Calculated properties

[r2SCAN] Au2MgSn in #123, point defect B_i (q = 0), supercell of 32 atoms: density of states within about 0.4 eV of the Fermi level = 0.305 states/eV per atom
[vdW-DF] K2Li3Br5 in C2/m, neutral Br vacancy (site 2 of 3), 30-atom cell: net spin moment of the cell = 1 μB, largest spin moment on one atom = 0.300 μB
[PBEsol] Hf2Ni4Si4Ti in #71, point defect V_Ni (q = 0), 33-atom supercell, referenced to the pure elements: defect formation energy = 2.1 eV
[HSE06] InAl4PAs4 in Cm, (010) surface, 6.1 Å film: calculated smallest direct gap = 1.269 eV